Computed values

According to one-shot HSE06 on r2SCAN+rVV10 orbitals and geometries, an m-Hf0.5Zr0.5O2 (-101) slab in vacuum (P21/c, 8 cation layers) (clean slab, biaxial strain ε = -1.5%, Hf planes alternating with Zr planes) (remark: not checked against measurements; the k-mesh can miss a band edge) has an electron affinity (from the bulk band edge, mean of both faces) of 2.22 eV.
According to r2SCAN+rVV10, a freestanding rutile-type TiO2 (P42/mnm) nanosheet with (101) faces and a thickness of 6 cation layers ((2×1) surface cell of 50 Å², 2 NH3 adsorbed per side) (remark: not checked against measurements; sensitive to the arrangement of H; the k-mesh can miss a band edge) has an electron affinity (from the bulk band edge, mean of both faces) of 2.42 eV.
At the r2SCAN+rVV10 level, a free-standing (011) film of 5 cation layers cut from non-polar orthorhombic (Pbcn) HfO2 (indexed on a 4.9 × 5.7 × 5.2 Å cell, bare) (remark: not checked against measurements; it may have no barrier to the lower form; only metastable; the k-mesh can miss a band edge) shows an electron affinity (from the bulk band edge, mean of both faces) of 1.49 eV.
According to r2SCAN+rVV10, a free-standing (100) film of 8 cation layers cut from body-centred tetragonal (P42/mnm) GaN (pristine surface, indexed using lattice parameters 5.5, 5.5 and 3.2 Å) (remark: not checked against measurements; the k-mesh can miss a band edge) has an electron affinity (from the bulk band edge, mean of both faces) of 3.67 eV.
At the HSE06 on r2SCAN+rVV10 geometries level, an m-ZrO2 (100) slab in vacuum (P21/c, 6 cation layers) (1 O removed per 28 Å² of each surface, with 2 F added in place of each) (remark: not checked against measurements; the k-mesh can miss a band edge) shows an electron affinity (from the bulk band edge, mean of both faces) of 4.55 eV.
At the one-shot HSE06 on r2SCAN+rVV10 orbitals and geometries level, a cubic MgO (110) slab model (rock salt, Fm-3m, 10 cation layers, no substrate) (2×2 supercell, 2 × (NH substituted for O) per 50 Å² cell on each surface) (remark: not checked against measurements; sensitive to the arrangement of H; the k-mesh can miss a band edge) shows an electron affinity (from the bulk band edge, face with the higher vacuum level) of 0.27 eV and an electron affinity (from the bulk band edge, face with the lower vacuum level) of 0.05 eV.
According to HSE06 on r2SCAN+rVV10 geometries, a free-standing (01-11) film of 6 cation layers cut from hexagonal (P-3m1) La2O3 (indexed on a 3.9 × 3.9 × 6.1 Å cell, bare) (remark: not checked against measurements; the k-mesh can miss a band edge) has an electron affinity (from the bulk band edge, mean of both faces) of 0.49 eV.
According to one-shot HSE06 on r2SCAN+rVV10 orbitals and geometries, a freestanding rutile-type SnO2 (P42/mnm) nanosheet with (100) faces and a thickness of 6 cation layers ((2×1) surface cell of 30 Å², 2 HF adsorbed per side) (remark: not checked against measurements; sensitive to the arrangement of H; a one-shot gap may be too wide; the k-mesh can miss a band edge) has an electron affinity (mean of both faces) of 6.07 eV and a computed band gap (counting any surface states) of 3.34 eV.